Computed values

| crystal | symmetry | case | theory | remark | result |
|---|---|---|---|---|---|
| SiC | P63mc | Sc on Si's site at the C core of the Frank partial of vacancy type, 4H polytype, Burgers vector 1/4[0001], line along ⟨11-20⟩, fault plane (0001), lowest core structure found, one defect per 12.3 Å of line | HSE06 on r²SCAN geometries | the same calculation in r2SCAN missed its lab check in Si; the clean core has a lower form, which was corrected for | binding energy to the dislocation (positive if they attract, Fermi level 0.74 eV above the valence band) 3.57 eV; binding energy to the dislocation (positive if they attract, Fermi level 2.27 eV above the valence band) 2.42 eV |
| cubic gallium monoarsenide | No. 216 | V_Ga at the As core of the perfect 60° dislocation, Burgers vector 1/2⟨110⟩, line along ⟨110⟩, glide plane (111), core structure: glide set, with a 5/7 ring and a single period, one defect per 16.0 Å of line | HSE06 on r²SCAN geometries | the same calculation in r2SCAN missed its lab check in Si; includes the potential of a charged line, which depends on the cell | binding energy to the dislocation (positive if they attract, Fermi level 0.17 eV above the valence band) 2.60 eV; binding energy to the dislocation (positive if they attract, Fermi level 1.08 eV above the valence band) 1.26 eV |
| cubic elemental silicon | No. 227 | tellurium on the silicon site at the undissociated 60° dislocation, Burgers vector 1/2⟨110⟩, line along ⟨110⟩, glide plane (111), core structure: glide set, with a 5/7 ring and its core atoms paired along the line, one defect per 15.4 Å of line | r2SCAN meta-GGA | this method missed its lab check | binding energy to the dislocation (positive if they attract, Fermi level 0.21 eV above the valence band) 0.78 eV; binding energy to the dislocation (positive if they attract, Fermi level 0.34 eV above the valence band) 0.91 eV |
| cubic molybdenum | No. 229 | Mo_i at the ⟨100⟩ edge dislocation, slip vector ⟨100⟩ on (011), line sense along ⟨011⟩, one defect per 8.9 Å of dislocation length | DFT (PBEsol) | the same calculation in r2SCAN missed its lab check in other metals; may not be converged with the cell's size | binding energy to the dislocation (positive if they attract) 8.20 eV |
| cubic indium monophosphide | No. 216 | substitutional C on the P site at the In-core 90° Shockley partial, Burgers vector 1/6⟨112⟩, line along ⟨110⟩, glide plane (111), core structure: glide set, with the double-period reconstruction, one defect per 16.7 Å of line | r2SCAN meta-GGA | this method missed its lab check in Si; includes the potential of a charged line, which depends on the cell | binding energy to the dislocation (positive if they attract, Fermi level 0.54 eV above the valence band) 0.63 eV; binding energy to the dislocation (positive if they attract, Fermi level 1.03 eV above the valence band) -0.14 eV |